First-principles data

[HSE06+SOC] AgCd2GaS4 (I-42m), electrons: Seebeck coefficient at 900 K (doping 1e+18 per cm³) = -423 μV/K, Seebeck coefficient at 900 K (doping 1e+19 per cm³) = -232 μV/K, Seebeck coefficient at 900 K (doping 1e+20 per cm³) = -84 μV/K
[HSE06+SOC] RbSrCl₃ (Pnma), hole transport (remark: The holes are so heavy that they may hop rather than move in bands, which the calculation assumes): Seebeck coefficient at 900 K (doping 1e+18 per cm³) = 902 μV/K, Seebeck coefficient at 900 K (doping 1e+19 per cm³) = 704 μV/K, Seebeck coefficient at 900 K (doping 1e+20 per cm³) = 506 μV/K, Seebeck coefficient at 900 K (doping 1e+21 per cm³) = 312 μV/K
[r2SCAN+SOC] Na₄Ti₅O₁₂ (C2/m), hole transport: Seebeck coefficient at 900 K (doping 1e+18 per cm³) = 846 μV/K, Seebeck coefficient at 900 K (doping 1e+19 per cm³) = 648 μV/K, Seebeck coefficient at 900 K (doping 1e+20 per cm³) = 450 μV/K, Seebeck coefficient at 900 K (doping 1e+21 per cm³) = 258 μV/K
[r2SCAN+SOC] Li₂Sb (P6̄2c), hole transport (remark: The undoped crystal's own electrons and holes change the coefficient by 10 μV/K or more up to 10²¹ per cm³ at 300 K, up to 10²¹ at 600 K and up to 10²¹ at 900 K, and the second set's often at heavier doping and lower temperature too. Those values, of which some even have their sign reversed, hang on the overlap, and on giving electrons and holes the same relaxation time. r2SCAN can close a real gap. HSE06 gives these bands no gap): Seebeck coefficient at 900 K (doping 1e+18 per cm³) = -11 μV/K, Seebeck coefficient at 900 K (doping 1e+19 per cm³) = -11 μV/K, Seebeck coefficient at 900 K (doping 1e+20 per cm³) = -10 μV/K, Seebeck coefficient at 900 K (doping 1e+21 per cm³) = -2 μV/K
[HSE06+SOC] AuBS₂ (C2/c), hole transport: Seebeck coefficient at 900 K (doping 1e+18 per cm³) = 656 μV/K, Seebeck coefficient at 900 K (doping 1e+19 per cm³) = 458 μV/K, Seebeck coefficient at 900 K (doping 1e+20 per cm³) = 264 μV/K, Seebeck coefficient at 900 K (doping 1e+21 per cm³) = 91 μV/K
[r2SCAN+SOC] Ag₄CdGe₂S₇ (Cc), hole transport (remark: The undoped crystal's own electrons and holes change the coefficient by 10 μV/K or more up to 10¹⁸ per cm³ at 900 K, and the second set's often at heavier doping and lower temperature too. Those values hang on the gap, and on giving electrons and holes the same relaxation time. r2SCAN usually makes a gap too narrow. HSE06 gives these bands a gap of 1.85 eV): Seebeck coefficient at 900 K (doping 1e+18 per cm³) = 583 μV/K, Seebeck coefficient at 900 K (doping 1e+19 per cm³) = 525 μV/K, Seebeck coefficient at 900 K (doping 1e+20 per cm³) = 329 μV/K, Seebeck coefficient at 900 K (doping 1e+21 per cm³) = 138 μV/K
[HSE06+SOC] Sn(PO₄)F (Pnma), hole transport: Seebeck coefficient at 900 K (doping 1e+18 per cm³) = 822 μV/K, Seebeck coefficient at 900 K (doping 1e+19 per cm³) = 624 μV/K, Seebeck coefficient at 900 K (doping 1e+20 per cm³) = 426 μV/K, Seebeck coefficient at 900 K (doping 1e+21 per cm³) = 225 μV/K
[HSE06+SOC] AuN2Te (P-1), electrons: Seebeck coefficient at 900 K (doping 1e+18 per cm³) = -652 μV/K, Seebeck coefficient at 900 K (doping 1e+19 per cm³) = -536 μV/K, Seebeck coefficient at 900 K (doping 1e+20 per cm³) = -339 μV/K, Seebeck coefficient at 900 K (doping 1e+21 per cm³) = -142 μV/K